{"formula": "CuAuZnGeS4", "sg": "I-4, no. 82", "xc": "DFT-HSE06", "remark": "doubtful: the cell and its end members may not have kept one structure", "ΔH_mix relative to Cu2ZnGeS4 (I-4) and Au2ZnGeS4 (I-4) [meV per atom]": 10.49}